First-principles data

compound	symmetry	method	result
orthorhombic Y2Ni2Si	Immm, No. 71	DFT (LDA)	density of states within about 0.2 eV of the Fermi energy 0.727 states/eV per atom
tetragonal Zr4PtGa	I422, No. 97	DFT (r2SCAN)	density of states within about 0.2 eV of the Fermi energy 0.968 states/eV per atom; unscreened plasma energy averaged over polarisation directions 2.738 eV; intraband plasma energy for polarisation parallel to the basal plane 1.881 eV; Drude ħω_p (c-axis component) 3.925 eV; direction-averaged ρλ 19.69 10⁻¹⁶ Ω m²; basal-plane ρλ 31.42 10⁻¹⁶ Ω m²